DFT results

Formula & Symmetry & System & Method & Remark & Result \\
\hline
Rh3CoAl4 & P4/mmm & Ga substituting for Al (8-fold site), 1 in 16 & GGA-PBEsol & - & average DOS within approximately ±0.4 eV of the Fermi level 0.323 states/eV per atom; spin polarisation in the vicinity of the Fermi level 7.22 %; net spin magnetization integrated over the cell 1.071 μB; largest local magnetic moment (spin contribution) 0.328 μB \\
AlB2-type TiB$_2$ & P6/mmm & boron-site sulfur (S$_{B}$), 1-in-16 replacement & TPSS & - & average DOS within approximately ±0.4 eV of the Fermi level 0.277 states/eV per atom \\
Mg$_3$PdAl$_3$Ge$_2$ & P$\bar{6}$2m & germanium-site arsenic (As$_{Ge}$), 8.33% As-doped & HLE17 & - & average DOS within approximately ±0.4 eV of the Fermi level 0.237 states/eV per atom \\
YUBi$_2$ & P4/mmm & - & HSE & - & average DOS within approximately ±0.4 eV of the Fermi level 0.540 states/eV per atom; spin polarisation in the vicinity of the Fermi level 68.29 %; largest local magnetic moment (spin contribution) 2.541 μB \\
Hf$_2$CoCu$_3$Al$_2$ & P3m1 & copper-site nickel (Ni$_{Cu}$) (next to 3 Al, 3 Co, 1 Cu and 4 Hf), 1-in-12 replacement & SOGGA11 & - & average DOS within approximately ±0.4 eV of the Fermi level 0.527 states/eV per atom \\
TaIrCu2Ni2 & Imm2 & - & WC & - & average DOS within approximately ±0.4 eV of the Fermi level 0.748 states/eV per atom \\
2H-TaSe2 & P63/mmc & Sb substituting for Se, 2.78% Sb & HSE06+D3(BJ) & doubtful: the cells may differ in a second way, such as a distortion that only some of them made, so their differences needn't come from the stated change & average DOS within approximately ±0.4 eV of the Fermi level 0.413 states/eV per atom \\
TiWCoPt & Pmmm & - & r²SCAN & - & average DOS within approximately ±0.4 eV of the Fermi level 0.823 states/eV per atom \\